Calculated properties

OH-covered monoclinic HfO<sub>2</sub>(-111) (2.3 terminal OH nm⁻², 2.3 bridging OH nm⁻²), band of the bend of OH bonded to two Hf (the 2nd highest in wavenumber of 5 such; 2 modes per cell) at the reacting site after the step O-H* + HfI4 → O-HfI3* + HI, 1.3 nm² surface cell / r2SCAN+rVV10 (remark: such values missed their lab check in r2SCAN+rVV10; the product may have lower forms) / intensity-weighted band center in the harmonic approximation: 978 cm-1 / ν̃_harm with H replaced by ²H: 716 cm-1